[DFT (r2SCAN)] Sn2Ir2Y (P4/nmm, no. 129), 193Ir Mössbauer spectrum: mean isomer shift against Ir metal = -0.28 mm/s